First-principles data

gaseous Ti(vinyl)(NMe2)3, name: tris(dimethylamido)(vinyl)titanium
functional: ωB97X-D3(BJ)
central atom–ligand distance d(Ti–C): 2.106 angstrom
central atom–ligand distance d(Ti–N): 1.877 angstrom
C–Ti–N valence angle: 108 deg
nitrogen–titanium–nitrogen angle: 111 deg

RhSi (space group Pnma), randomly placed Cl atoms on Si sites, 6.0 per 100 lattice sites, or 12% of the Si sites, atoms at rest, averaged over directions
functional: PBEsol + Kubo-Greenwood
remark: the host has few or slow carriers, so it may be off severalfold; a cell changed shape, which a film might not allow
ρ_res: 257 uOhm cm
specific residual resistivity of the defects ρ0/c: 43 μΩ cm per % of sites

β-Si3N4(0001) with 6.0 NH2 and 6.0 NH per nm², band of the rock of NH2 bonded to Si (2 modes per cell) at the reacting site before the step N-HfCl(NH2)2* + NH3 → N-Hf(NH2)3* + HCl (earlier: HfCl4 binds at N-H and loses Cl as HCl, then NH3 replaces the grafted group's Cl with NH2, releasing HCl (twice)), 1.5 nm² cell
functional: r²SCAN+rVV10
remark: such values missed their lab check in r2SCAN+rVV10
intensity-weighted band center in the harmonic approximation: 912 cm-1
ν̃_harm with H replaced by ²H: 725 cm-1

zincblende aluminium arsenide, substitutional carbon on the arsenic site paired with a vacancy on the arsenic sublattice, charge 0, Cs symmetry, local vibrational mode: the highest of 11 found about its light atoms, mainly a stretch of Al-C
functional: r²SCAN
remark: the defect has a further local mode, which wasn't calculated
mode kinetic energy fraction on the defect C: 0.80
normalized kinetic energy distribution (KED) weight in the mode for a neighboring Al atom 1.96 Å away from the defect's C: 0.16
tilt of the defect C atom's oscillation direction away from ⟨111⟩: 25 deg